Simulation summary

compound; system; functional; remark; Hf 4f7/2 XPS binding energy referred to the vacuum level of the surface before adsorption and calibrated to a single measured peak [eV]
hydroxylated monoclinic HfO2(-111), with 2.3 terminal OH and 2.3 bridging OH per nm²; "surface Hf atom (bonded to 6 O, and to Ru of the adsorbate; 1.6 Å below the adsorbate-free surface's top heavy atom) beside the adsorbed product of the step O-H* + Ru(EtCp)(dmpd) → O-Ru(EtCp)* + Hdmpd (dmpd = 2,4-dimethylpentadienyl), coverage 0.76 per nm²"; PBEsol ΔSCF on r2SCAN+rVV10 geometries; "its lab check passed, but had no case like this; its calibration, in a metal, may not carry over; the product may have lower forms; less sure for a transition metal in a compound"; 20.66